Simulation summary

Q: What does r2SCAN+rVV10 give for InGaZrBr$_6$ (No. 163)?
A: The mean Bader effective charge Q$_B$ of In is 0.79 e, the mean Bader effective charge Q$_B$ of Ga is 0.72 e, the mean Bader effective charge Q$_B$ of Zr is 2.23 e and the mean Bader effective charge Q$_B$ of Br is -0.62 e.

Q: What does r2SCAN give for Ti$_2$PdSi$_2$ (No. 127)?
A: The mean Bader effective charge Q$_B$ of Ti is 1.37 e, the mean Bader effective charge Q$_B$ of Pd is -1.19 e and the mean Bader effective charge Q$_B$ of Si is -0.77 e.

Task: estimate the r2SCAN result for Sc$_2$Pt$_{12}$Ge$_7$ (No. 174).
Answer: mean Bader effective charge Q$_B$ of Sc 1.72 e, mean Bader effective charge Q$_B$ of Pt -0.65 e and mean Bader effective charge Q$_B$ of Ge 0.62 e

Q: What does r2SCAN give for AgGe$_2$AsS$_6$ (No. 15)?
A: The mean Bader effective charge Q$_B$ of Ag is 0.48 e, the mean Bader effective charge Q$_B$ of Ge is 1.38 e, the mean Bader effective charge Q$_B$ of As is 0.93 e and the mean Bader effective charge Q$_B$ of S is -0.70 e.